Computed values

r2SCAN run on orthorhombic La3 P4 Rh4 (Immm), (105) facet finished: work function = 3.61 eV